DFT results

| Compound | Symmetry | System | Functional | Remark | Result |
|---|---|---|---|---|---|
| WMo3Te8 | P-6m2 | - | rVV10 | - | lattice constant a 3.598 Å; lattice constant c 28.47 Å; density 7.765 g/cm³; mean distance to the nearest neighbour 2.766 Å; shortest distance from Te to its first shell of neighbours 2.765 Å; longest distance from Te to its first shell of neighbours 2.769 Å |
| InBi2SbTe6 | - | 2D form, isotropic in-plane strain of +1% | PBE | doubtful | ionization potential 5.30 eV |